DFT results

In the lab, SnO2 (P42/mnm) shows an electron affinity of 4.8 eV. We ran PBE+D3(BJ) on rutile SnO<sub>2</sub> (110) (film thickness 10.2 Å) and found that its E<sub>vac</sub> − E<sub>CBM</sub> is 6.50 eV.
We ran LDA on a sheet of WMoO6 (space group Pm) (1 layer) (remark: doubtful) and found that its E<sub>vac</sub> − E<sub>CBM</sub> is 7.34 eV.
When Si (110) (H-terminated 3.8 Å slab) is calculated with rSCAN, the E<sub>vac</sub> − E<sub>CBM</sub> is 2.93 eV.
When the (010) surface of AlBN2 (space group Cm) (6.7 Å film) is calculated with HSE06@PBE, the E<sub>vac</sub> − E<sub>CBM</sub> is 2.38 eV.